{"compound": "Si hopping along Si⁰-Si²⁺-O at a Si(001)/SiO2 interface, model A (entry 38: Si-Si 2.34 Å, Si-O-Si 143°)", "method": "PET-MAD (a learned potential, repeats: 2x2x1)", "formation energy E_f relative to the atom in bulk crystalline Si [eV]": 4.01}